| Formula | Space group | System | experiment | Theory | Result |
|---|---|---|---|---|---|
| Np2Rh2Sn | P4/mbm | +3% uniaxial strain along [001] | - | DFT-r2SCAN | magnetic moment 1.45 μB/atom |
| CoAgCu<sub>2</sub>Al<sub>6</sub> | P3m1 | - | - | r2SCAN+rVV10 | average volume per atom 14.8 Å^3/atom |
| CoNi3Al2 | Pmmm | spins 120° spiral | - | DFT-PBEsol | magnetic moment 0.00 μB/atom |
| TlHF<sub>2</sub> | R-3m | - | - | DFT (LDA) | Debye temperature from elastic constants 71.96 K |
| niobium digermanide (NbGe<sub>2</sub>) | I4/mmm | biaxial ε<sub>∥</sub> = +0.75%, (001) plane | unstrained NbGe2 (CrSi2 type, P6222): band gap = 0 eV (metallic, no gap) | r2SCAN+D3(BJ)-ATM+SOC | computed energy gap 0.00 eV |
| monoclinic BeHgZn2S3Se | Cm | - | - | DFT-PBEsol | orientationally averaged effective hole mass (harmonic average) 0.359 m₀; Hill shear modulus 27.46 GPa; Young's modulus (Voigt–Reuss–Hill average) 72.84 GPa; ν<sub>H</sub> 0.326; aggregate compressional wave velocity V<sub>P</sub> 4.465 km s⁻¹ |
| ordered Mg<sub>0.2</sub>Cd<sub>0.4</sub>Zn<sub>0.4</sub>O | C222<sub>1</sub> | - | - | DFT-r2SCAN | electron effective mass m* 0.19 m₀ |
| C<sub>16</sub>H<sub>10</sub>ZnN<sub>4</sub>O<sub>2</sub> | P-1 | at 3 GPa | - | PET-OMAD-S+D3(BJ) (machine-learned potential) | average volume per atom 8.4 Å^3/atom |